formula; symmetry; theory; formation enthalpy [eV per atom]
CsHg(CO₃)F; P6̄; r2SCAN; -1.60
lanthanum molybdenum oxide (La₆MoO₁₂); R3̄; r2SCAN; -3.44